TASK on r2SCAN geometries gives InSb (F-43m) with Ge on 3.12% of the In sites (4.5×10²⁰ cm⁻³) (periodic array of neutral dopants, at the undoped r2SCAN+rVV10 lattice, no spin-orbit coupling) (remark: not checked against measurements) a Fermi level above the conduction band edge (undoped host with as many electrons in rigid bands) of 0.994 eV and a density of states at the Fermi level (undoped host with as many electrons in rigid bands) of 2.8e+21 per eV per cm³.
LAK on r2SCAN geometries gives GaP (F-43m) with 6.25% of the P atoms replaced by S (1.5×10²¹ cm⁻³) (periodic neutral impurities, r2SCAN lattice of the undoped host, spin-orbit coupling neglected) (remark: not checked against measurements; the sampled k-points may miss some valleys) a Fermi level above the conduction band edge of 0.285 eV.
DFT (r2SCAN) predicts that BAs (F-43m) with Te on 3.12% of the As sites (1.1×10²¹ cm⁻³) (periodic array of neutral dopants, at the undoped r2SCAN lattice, no spin-orbit coupling) (remark: not checked against measurements) has a Fermi level above the conduction band edge (undoped host with as many electrons in jellium) of 0.301 eV.
TASK on r2SCAN geometries gives BP (F-43m) with 6.25% of the P atoms replaced by Te (2.7×10²¹ cm⁻³) (periodic neutral impurities, r2SCAN lattice of the undoped host, spin-orbit coupling neglected) (remark: not checked against measurements) a Fermi level above the conduction band edge (undoped host with as many electrons in jellium) of 0.500 eV.
TASK on r2SCAN geometries gives cubic ZnS (F-43m) with I on 3.12% of the S sites (8.0×10²⁰ cm⁻³) (periodic array of neutral dopants, at the undoped r2SCAN lattice, no spin-orbit coupling) (remark: not checked against measurements; the sampled k-points may miss some valleys) a Fermi level above the conduction band edge of 0.814 eV.
TASK on r2SCAN geometries gives Ga_Zn-doped MgZnO2 (Pmc21) at 12.5% site fraction, 2.6×10²¹ Ga/cm³ (ordered alloy, periodic dopants in charge state q = 0, undoped lattice parameters from r2SCAN, w/o SOC) (remark: not checked against measurements) a Fermi level above the conduction band edge (undoped host with as many electrons in jellium) of 1.511 eV.
DFT (r2SCAN) gives CdSe:In (wurtzite, P6₃mc) with In replacing 1.39% of the Cd atoms (2.4×10²⁰ cm⁻³) (neutral dopant repeated periodically, cell clamped at the dopant-free r2SCAN+rVV10 lattice, SO coupling ignored) (remark: not checked against measurements) a Fermi level above the conduction band edge (undoped host with as many electrons in rigid bands) of 0.813 eV and a density of states at the Fermi level (undoped host with as many electrons in rigid bands) of 6.7e+20 per eV per cm³.
DFT (r2SCAN) predicts that Ce_Mg-doped MgZnO2 (Pmc21) at 12.5% site fraction, 2.6×10²¹ Ce/cm³ (ordered alloy, periodic dopants in charge state q = 0, undoped lattice parameters from r2SCAN, w/o SOC) (remark: not checked against measurements) has a Fermi level above the conduction band edge (undoped host with as many electrons in jellium) of 1.576 eV.
DFT (r2SCAN) predicts that CdS:Br (wurtzite, P6₃mc) with Br replacing 2.78% of the S atoms (5.5×10²⁰ cm⁻³) (neutral dopant repeated periodically, cell clamped at the dopant-free r2SCAN+rVV10 lattice, SO coupling ignored) (remark: not checked against measurements) has a Fermi level above the conduction band edge of 0.940 eV.
LAK on r2SCAN geometries gives chlorine-doped ZnSe (F-43m) with a dopant concentration of 6.9×10²⁰ atoms/cm³ (3.12% of the selenium replaced) (periodic neutral impurities, r2SCAN lattice of the undoped host, spin-orbit coupling neglected) (remark: not checked against measurements; the sampled k-points may miss some valleys) a Fermi level above the conduction band edge of 1.023 eV.
LAK on r2SCAN geometries predicts that aluminum-doped CdTe (F-43m) with a dopant concentration of 4.5×10²⁰ atoms/cm³ (3.12% of the cadmium replaced) (neutral dopant repeated periodically, cell clamped at the dopant-free r2SCAN+rVV10 lattice, SO coupling ignored) (remark: not checked against measurements; the sampled k-points may miss some valleys) has a Fermi level above the conduction band edge of 0.949 eV.
HSE06 on r2SCAN geometries predicts that cubic BN (F-43m) with Se on 1.56% of the N sites (1.3×10²¹ cm⁻³) (periodic array of neutral dopants, at the undoped r2SCAN lattice, no spin-orbit coupling) (remark: not checked against measurements) has a Fermi level above the conduction band edge (undoped host with as many electrons in jellium) of 0.505 eV.
TASK on r2SCAN geometries predicts that Zn2SnO4 (P4122) with Ce on 12.5% of the Zn sites (3.1×10²¹ cm⁻³) (periodic array of neutral dopants, site beside 4 O, at the undoped r2SCAN lattice, no spin-orbit coupling) (remark: not checked against measurements) has a Fermi level above the conduction band edge (undoped host with as many electrons in jellium) of 1.843 eV.
LAK on r2SCAN geometries predicts that Si3Ge:Sb (P-4m2, [Sb] = 1.9×10²⁰ cm⁻³, 0.521% of Si sites) (chemically ordered alloy, supercell of neutral dopants, mm2 dopant site with 2 Si and 2 Ge nearest neighbors, lattice constants from undoped r2SCAN, SOC not included) (remark: not checked against measurements; another form is close in energy, and other methods may prefer it; the sampled k-points may miss some valleys) has a Fermi level above the conduction band edge (undoped host with as many electrons in jellium) of 0.200 eV.
LAK on r2SCAN+rVV10 geometries predicts that 2H-WSe2 (P63/mmc) with Cl on 6.25% of the Se sites (2.0×10²¹ cm⁻³) (bulk layered crystal, periodic array of neutral dopants, at the undoped r2SCAN+rVV10 lattice, no spin-orbit coupling) (remark: not checked against measurements) has a Fermi level above the conduction band edge (undoped host with as many electrons in rigid bands) of 0.296 eV and a density of states at the Fermi level (undoped host with as many electrons in rigid bands) of 1.5e+22 per eV per cm³.
TASK on r2SCAN geometries gives the P63mc phase of InN incorporating 2.0×10²¹ O atoms per cm³ in place of 6.25% of its N atoms (periodic neutral impurities, r2SCAN lattice of the undoped host, spin-orbit coupling neglected) (remark: not checked against measurements) a Fermi level above the conduction band edge (undoped host with as many electrons in rigid bands) of 2.061 eV and a density of states at the Fermi level (undoped host with as many electrons in rigid bands) of 2.7e+21 per eV per cm³.
TASK on r2SCAN geometries gives iodine-doped cubic-phase ZnS (F-43m) (I on 1.56% of S sites, 4.0×10²⁰ I atoms per cm³) (periodic neutral impurities, r2SCAN lattice of the undoped host, spin-orbit coupling neglected) (remark: not checked against measurements) a Fermi level above the conduction band edge of 0.622 eV.
TASK on r2SCAN geometries gives Te-doped In2O3 (Ia-3, 9.5×10²⁰ cm⁻³, 3.12% of In sites substituted) (periodic supercell, dopant charge state q = 0, site next to 6 O, undoped r2SCAN cell parameters, site point group 3, SOC not included) (remark: not checked against measurements; another form is close in energy, and other methods may prefer it) a Fermi level above the conduction band edge (undoped host with as many electrons in jellium) of 1.119 eV.
TASK on r2SCAN geometries gives GaSb (F-43m) with Te on 6.25% of the Sb sites (1.1×10²¹ cm⁻³) (periodic array of neutral dopants, at the undoped r2SCAN+rVV10 lattice, no spin-orbit coupling) (remark: not checked against measurements) a Fermi level above the conduction band edge (undoped host with as many electrons in rigid bands) of 0.700 eV and a density of states at the Fermi level (undoped host with as many electrons in rigid bands) of 5.5e+21 per eV per cm³.